F_i near the a-Al2O3/a-InGaZn4O7 interface, on the a-Al2O3 side, 5.3 Å from interface 1, bonds to Al: 2 at charge +1, 1 at charge -1 / HISS (remark: one site in one model; a metastable level in HSE06; includes a wider rearrangement of the stack; involves a charge at which the stack's own anions bond to each other; the same calculation in HSE06 missed its lab check) / E(+1/0) − E_V, with E_V of amorphous InGaZn4O7 1.44 eV